| Compound | Symmetry | Functional | Remark | Excess enthalpy over a mechanical mixture of Fm-3m TlBr and Fm-3m TlCl [meV/atom] |
|---|---|---|---|---|
| ordered TlBr0.25Cl0.75 | #221 | DFT-PBE | doubtful: it includes the strain energy of another functional's geometry | 5.169 |